First-principles data

r2SCAN meta-GGA gives Fe₄Si (space group R3̄m) a volume of 11.4 Å³/atom.
r2SCAN meta-GGA predicts that V₁₅OsB₁₆ (space group Pm) has a volume of 9.0 Å³/atom.
r2SCAN meta-GGA predicts that Sc₃Ti₃N₅ (space group Cm) has a volume of 11.3 Å³/atom.
r²SCAN+rVV10 predicts that Hg₂PdAu₂F₁₈ (space group P3̄) has a volume of 13.8 Å³/atom.
r2SCAN meta-GGA predicts that KNaLa₂V₂O₈ (space group P4mm) has a volume of 13.4 Å³/atom.
r2SCAN meta-GGA predicts that CsDyRu₄Ge₂As₂ (space group P4/mmm) has a volume of 21.3 Å³/atom.
r²SCAN+rVV10 predicts that WRe₁₆OsAs₄₂ (space group Cm) has a volume of 16.9 Å³/atom.
r²SCAN+rVV10 gives GeSi₂ (space group Pbam) a volume of 21.4 Å³/atom.
r2SCAN meta-GGA predicts that ThPt₃ (space group P6₃/mmc) has a volume of 18.8 Å³/atom.
r2SCAN meta-GGA gives LaIr₂Ga₃ (space group Cmcm) a volume of 18.3 Å³/atom.
r²SCANh predicts that In2SnTe (space group I-42d) has a volume of 36.2 Å³/atom.
r2SCAN meta-GGA predicts that Sr₈Ag₃Te₁₀ (space group P3̄m1) has a volume of 35.1 Å³/atom.